We ran ωB97X-D3(BJ) on gaseous BH3(PMe3)⁺ (doublet, cation of: trihydrido(trimethylphosphine)boron) and found that its zero point energy (ZPE) is 3.882 eV.
When gaseous Ru(O)H2⁻ (doublet, anion of: dihydridooxoruthenium) is calculated with ωB97X-D3(BJ), the zero point energy (ZPE) is 0.385 eV.
When gaseous Mo(iPr)F5⁺ (doublet, in loosely held pieces, cation of: pentafluoro(isopropyl)molybdenum) is calculated with ωB97X-D3(BJ) (remark: DFT may falsely share the charge between the ion's pieces), the zero point energy (ZPE) is 2.902 eV.
We ran ωB97X-D3(BJ) on gaseous CrO2(OH)⁺ (singlet, cation of: hydroxodioxochromium) and found that its zero point energy (ZPE) is 0.570 eV, its lowest harmonic vibrational frequency is 230 cm-1 and its highest harmonic vibrational frequency is 3723 cm-1.
When gaseous TiF2Cl2⁻ (doublet, anion of: dichlorodifluorotitanium) is calculated with ωB97X-D3(BJ), the zero point energy (ZPE) is 0.168 eV, the lowest harmonic vibrational frequency is 76 cm-1 and the highest harmonic vibrational frequency is 668 cm-1.
When gaseous Zr(allyl)Cl3⁻ (doublet, anion of: (allyl)trichlorozirconium) is calculated with ωB97X-D3(BJ), the zero point energy (ZPE) is 1.956 eV.
When gaseous TaF5(NCMe)⁺ (doublet, rearranged, cation of: (acetonitrile)pentafluorotantalum) is calculated with ωB97X-D3(BJ), the zero point energy (ZPE) is 1.594 eV.
We ran ωB97X-D3(BJ) on gaseous SiCl(OH)3⁺ (doublet, cation of: chlorotrihydroxysilane) and found that its zero point energy (ZPE) is 1.207 eV, its lowest harmonic vibrational frequency is 149 cm-1 and its highest harmonic vibrational frequency is 3892 cm-1.
We ran ωB97X-D3(BJ) on gaseous TaO(OH)⁺ (doublet, cation of: hydroxooxotantalum) and found that its zero point energy (ZPE) is 0.446 eV.
When gaseous GeCl2Br2⁻ (doublet, anion of: dibromodichlorogermane) is calculated with ωB97X-D3(BJ), the zero point energy (ZPE) is 0.099 eV, the lowest harmonic vibrational frequency is 49 cm-1 and the highest harmonic vibrational frequency is 367 cm-1.
When gaseous HfH(NMe2)2 (name: bis(dimethylamido)hydridohafnium) is calculated with ωB97X-D3(BJ), the zero point energy (ZPE) is 4.591 eV.
When gaseous YCp2⁺ (singlet, cation of: bis(cyclopentadienyl)yttrium) is calculated with ωB97X-D3(BJ), the zero point energy (ZPE) is 4.614 eV.
When gaseous Al(OH)2⁺ (singlet, cation of: dihydroxoaluminium) is calculated with ωB97X-D3(BJ) (remark: a structure keeps a stray imaginary mode), the zero point energy (ZPE) is 0.669 eV and the highest harmonic vibrational frequency is 4002 cm-1.
We ran ωB97X-D3(BJ) on gaseous ScCl2(NCO)⁻ (doublet, anion of: dichloro(isocyanato)scandium) and found that its zero point energy (ZPE) is 0.401 eV, its lowest harmonic vibrational frequency is 29 cm-1 and its highest harmonic vibrational frequency is 2304 cm-1.
We ran ωB97X-D3(BJ) on gaseous IrCl2(OH) (name: dichloro(hydroxo)iridium) (remark: a ground state's spin is unsure) and found that its zero point energy (ZPE) is 0.456 eV, its lowest harmonic vibrational frequency is 70 cm-1 and its highest harmonic vibrational frequency is 3756 cm-1.
We ran ωB97X-D3(BJ) on gaseous GaMeBr2⁻ (doublet, anion of: dibromo(methyl)gallium) and found that its zero point energy (ZPE) is 1.005 eV, its lowest harmonic vibrational frequency is 72 cm-1 and its highest harmonic vibrational frequency is 3138 cm-1.
When gaseous ScMe (name: methylscandium) is calculated with ωB97X-D3(BJ), the zero point energy (ZPE) is 0.899 eV, the lowest harmonic vibrational frequency is 393 cm-1 and the highest harmonic vibrational frequency is 3096 cm-1.
When gaseous BCl2(OH2)⁺ (singlet, cation of: aquadichloroboron) is calculated with ωB97X-D3(BJ), the zero point energy (ZPE) is 0.893 eV, the lowest harmonic vibrational frequency is 266 cm-1 and the highest harmonic vibrational frequency is 3760 cm-1.
When gaseous MoCl2(CO)3⁺ (doublet, cation of: tricarbonyldichloromolybdenum) is calculated with ωB97X-D3(BJ), the zero point energy (ZPE) is 0.729 eV.
We ran ωB97X-D3(BJ) on gaseous Rh(OAc)⁺ (doublet, cation of: (acetato)rhodium) and found that its zero point energy (ZPE) is 1.399 eV and its highest harmonic vibrational frequency is 3199 cm-1.
When gaseous Si2H5Cl⁻ (doublet, anion of: chlorodisilane) is calculated with ωB97X-D3(BJ), the zero point energy (ZPE) is 1.106 eV, the lowest harmonic vibrational frequency is 99 cm-1 and the highest harmonic vibrational frequency is 2146 cm-1.
We ran ωB97X-D3(BJ) on gaseous BiI⁺ (doublet, cation of: bismuth monoiodide) and found that its zero point energy (ZPE) is 0.015 eV and its harmonic vibrational frequency is 240 cm-1.
When gaseous Sc(NCO)3 (name: tris(isocyanato)scandium) is calculated with ωB97X-D3(BJ), the zero point energy (ZPE) is 1.083 eV.
We ran ωB97X-D3(BJ) on gaseous BF2(OH)⁺ (doublet, cation of: difluoro(hydroxy)borane) and found that its zero point energy (ZPE) is 0.584 eV, its lowest harmonic vibrational frequency is 232 cm-1 and its highest harmonic vibrational frequency is 3482 cm-1.
When gaseous EtC≡CEt (name: 3-hexyne) is calculated with ωB97X-D3(BJ), the zero point energy (ZPE) is 3.897 eV.
When gaseous CoF2(OH) (name: difluoro(hydroxo)cobalt) is calculated with ωB97X-D3(BJ), the zero point energy (ZPE) is 0.461 eV, the lowest harmonic vibrational frequency is 139 cm-1 and the highest harmonic vibrational frequency is 3879 cm-1.
We ran ωB97X-D3(BJ) on gaseous HfMe3 (name: trimethylhafnium) and found that its zero point energy (ZPE) is 2.743 eV.
When gaseous HfCpMe3⁻ (doublet, anion of: (cyclopentadienyl)trimethylhafnium) is calculated with ωB97X-D3(BJ) (remark: the ion is at best metastable), the zero point energy (ZPE) is 5.022 eV.
When gaseous Ni(CO)2(SMe2) (name: dicarbonyl(dimethyl sulfide)nickel) is calculated with ωB97X-D3(BJ), the zero point energy (ZPE) is 2.557 eV.
When gaseous B(SiH3)⁻ (doublet, anion of: (silyl)boron) is calculated with ωB97X-D3(BJ), the zero point energy (ZPE) is 0.630 eV, the lowest harmonic vibrational frequency is 348 cm-1 and the highest harmonic vibrational frequency is 2091 cm-1.
We ran ωB97X-D3(BJ) on gaseous NiOCl⁺ (singlet, rearranged, cation of: chlorooxonickel) (remark: lacks the spin-orbit correction) and found that its zero point energy (ZPE) is 0.080 eV.
When gaseous PH(iPr)⁻ (singlet, anion of: hydrido(isopropyl)phosphorus) is calculated with ωB97X-D3(BJ), the zero point energy (ZPE) is 2.748 eV.